First-principles data

Formula & Symmetry & System & Method & Remark & Result \\
\hline
Ni3Si & Pm-3m & Cr on the Si site (Cr_Si) & r2SCAN meta-GGA & not checked against measurements & heat of solution of chromium (references: bulk Cr and bulk Si) 2.15 eV \\
VN & P-6m2 & interstitial Ni & r2SCAN meta-GGA & not checked against measurements & solution energy of Ni relative to bulk Ni 7.44 eV \\